{"compound": "AuC₃Ta₄", "space_group": "P6₃/mmc, hexagonal", "method": "WC", "remark": "doubtful: it includes the strain energy of another functional's geometry", "E_form [eV per atom]": -0.60}
{"compound": "PdSiGe2P2", "space_group": "P1", "method": "PBEsol", "E_form [eV per atom]": -0.25}